Calculated properties

* Mg4Zn4S3O2SeTe2 (space group Pmm2): DFT-LDA density of states within about 0.4 eV of the Fermi level 0.083 states/eV per atom
* Fe7Pt6 (space group R-3m): BEEF-vdW density of states within about 0.4 eV of the Fermi level 0.822 states/eV per atom, spin polarisation near the Fermi level -17.33 %, largest spin moment on one atom 2.690 μB